Computed values

DFT-PBEsol predicts that the band of the rock of CH3 bonded to Si (mixed with the antisymmetric Si-C stretch of CH3 bonded to Si; the 3rd highest in wavenumber of 3 such; 2 modes per cell) at the reacting site before the step O-SiMe3* + Si2Cl6 → O-Si(SiCl3)Cl2* + SiMe3Cl (earlier: SiMe3(NMe2) binds at O-H and loses NMe2 as HNMe2; SiCl3 = trichlorosilyl) on α-cristobalite SiO2(101) with 4.9 single silanols per nm² (1.6 nm² cell) (remark: not checked against measurements; less sure, as it couples to atoms that were held) has an IIR per cell (E ⊥ surface) of 0.0 km/mol.